First-principles data

Ba3BN3 in P4/mmm, tetragonal by r2SCAN+SOC → computed minimum direct energy gap 0.785 eV